Simulation summary

Task: estimate the rev-vdW-DF2 result for CH3CH2OH(ads) on Mo(110).
Answer: smallest bond length between O of the adsorbate and Mo of the surface 2.36 Å, adsorbate C–H bond length 1.10 Å, d_C–C of the adsorbed species 1.51 Å, adsorbate C–O bond length 1.48 Å and adsorbate O–H bond length 0.99 Å